BaAgSb (I41md), 121Sb Mössbauer spectrum | r²SCAN+rVV10 | isomer shift against InSb (Sb): 1.45 mm/s | quadrupole coupling (Sb): 7.24 mm/s | field gradient Vzz (Sb): -16.5 ×10²¹ V/m² | field gradient's asymmetry (Sb): 0.12
Ag2SbTe2Se (Cmc21), 121Sb Mössbauer spectrum | r²SCAN+rVV10 | isomer shift against InSb (Sb): -4.27 mm/s | quadrupole coupling (Sb): 6.84 mm/s | field gradient Vzz (Sb): -15.6 ×10²¹ V/m² | field gradient's asymmetry (Sb): 0.06
tetragonal palladium gold antimonide (PdAuSb) (I4mm), 121Sb Mössbauer resonance | r2SCAN | isomer shift against InSb (Sb): -2.14 mm/s | quadrupole coupling (Sb): 4.37 mm/s | field gradient Vzz (Sb): -9.96 ×10²¹ V/m² | field gradient's asymmetry (Sb): 0.00
tetragonal cobalt palladium antimonide (CoPdSb) (P4/nmm), 121Sb Mössbauer resonance | r2SCAN | isomer shift against InSb (Sb): 1.87 mm/s | quadrupole coupling (Sb): 3.36 mm/s | field gradient Vzz (Sb): -7.67 ×10²¹ V/m² | field gradient's asymmetry (Sb): 0.00